*CH2CHCCH2 → *CH2CHCCH + *H over Rh(211)
functional: RPBE//rev-vdW-DF2
activation barrier from the adsorbed reactant: 0.43 eV

InGaZnO4 (space group P2/m), vacancy–Si defect pair (V_Zn–Si_Ga), row-ordered Ga/Zn, charge state -1
functional: r2SCAN
remark: such values missed their lab check
initial-state O 1s binding-energy shift from the perfect crystal (one atom 3.2 Å from the defect's centre, the higher in value of 2 sorts there): -0.10 eV
initial-state O 1s binding-energy shift from the perfect crystal (one atom 3.6 Å from the defect's centre): -1.20 eV